First-principles data

We ran r2SCAN molecular dynamics on the recoil ejection of HfF from the surface of amorphous HfO$_{2}$ with 6.7 OH per nm², then with OH replaced by F at 5.0 per nm² (outward-normal kick to the whole HfF group incl. shared ligands, 5 Hf-O and 1 F-Hf bonds to the surface, Hf 4.36 Å below the highest atom, 1.19 nm² cell, 0 K, one trajectory, 26.71 eV recoil) (remark: may be off, as the trajectory didn't conserve energy well; a learned potential made the glass) and found that its ejection angle from the surface normal as the HfF$_{2}$O clears the surface is 43 deg, its surface-parallel component of the HfF$_{2}$O translational energy at escape is 0.99 eV, its rovibrational kinetic energy of HfF$_{2}$O as it clears the surface is 1.46 eV, its slab kinetic energy as HfF$_{2}$O clears the surface is 5.14 eV and its maximum substrate atom displacement at the moment of HfF$_{2}$O escape is 5.21 Å.